{"formula": "neutral H atom interacting with a neutral Ge atom in vacuum", "case": "lowest electronic state found, classical scattering by the repulsive part of the potential, by centre-of-mass energy", "xc": "scalar-relativistic Hartree-Fock", "remark": "not checked against measurements", "momentum-transfer cross section at 100 eV [Å²]": 0.851, "momentum-transfer cross section at 300 eV [Å²]": 0.368, "momentum-transfer cross section at 1000 eV [Å²]": 0.132, "momentum-transfer cross section at 3000 eV [Å²]": 0.0414}
{"formula": "neutral Si atom interacting with a neutral Xe atom in vacuum", "case": "lowest electronic state found, classical scattering by the repulsive part of the potential, by centre-of-mass energy", "xc": "scalar-relativistic r2SCAN", "remark": "not checked against measurements", "momentum-transfer cross section at 100 eV [Å²]": 4.64, "momentum-transfer cross section at 300 eV [Å²]": 2.61, "momentum-transfer cross section at 1000 eV [Å²]": 1.29, "momentum-transfer cross section at 3000 eV [Å²]": 0.607}